{"formula": "BaP4Te2", "sg": "Pnma", "xc": "HSE06 + SOC", "ratio of electrical conductivity to relaxation time at 900 K without doping [×10¹⁸ per Ω m s]": 0.00027}
{"formula": "BS4SbSn", "sg": "#4", "xc": "r2SCAN and r2SCAN+rVV10", "remark": "signs depend on the cell's orientation", "electronic contribution to the electro-optic coefficient r12 [pm/V]": -0.59, "electronic contribution to the electro-optic coefficient r22 [pm/V]": -0.08, "electronic contribution to the electro-optic coefficient r52 [pm/V]": -0.12, "electronic contribution to the electro-optic coefficient r61 [pm/V]": -0.41, "electronic contribution to the electro-optic coefficient r43 [pm/V]": 0.12, "electronic contribution to the electro-optic coefficient r63 [pm/V]": -0.09}